DFT results

formula	symmetry	theory	result
cubic intermetallic LuYOsAu	F-43m	PET-MAD-S 1.6 (machine-learned potential)	longitudinal acoustic velocity (polycrystalline average) 3.460 km/s; vt (polycrystal) 1.675 km/s; Debye temperature from elastic constants 204.5 K
trigonal intermetallic Co3Fe	P-3m1	PET-OMat-S (machine-learned potential)	elastic tensor component C44 40.80 GPa; Poisson's ratio (Hill) 0.320; longitudinal acoustic velocity (polycrystalline average) 4.856 km/s; vt (polycrystal) 2.500 km/s; Debye temperature from elastic constants 374.3 K